Hf2MgYN4(1 1 0) surface in Imma / r²SCAN / work function 1.71 eV
Zn2K2As2Br(1 0 3) surface in I4/mmm / r²SCAN / work function 2.55 eV
Ga2BeHf(1 0 1) surface in P4/mmm / GGA-PBEsol / work function 4.18 eV
PbDy3C(3 1 0) surface in Pm-3m / r²SCAN / work function 2.91 eV
Sn2Au3Sb(10-10) surface in P6_3/mmc / r²SCAN+rVV10 / work function 4.52 eV
D88 Zr5Si3(0001) surface / r²SCAN / work function 3.24 eV
Laves phase Ir3Mg2Si(0001) surface / r²SCAN / work function 3.72 eV
Co2FeSi6(10-11) surface in P-3m1 / r²SCAN / work function 5.14 eV
LiLaMg2 in P4/nmm, (100) surface / r²SCAN / work function 3.18 eV
Mo2Ti2N3(1 0 0) surface in I4/mmm / r²SCAN / work function 3.30 eV
InCo2Sc(3 1 1) surface in Fm-3m / r²SCAN / work function 3.93 eV
Be2NbC2(01-12) surface in P-3m1 / r²SCAN / work function 4.01 eV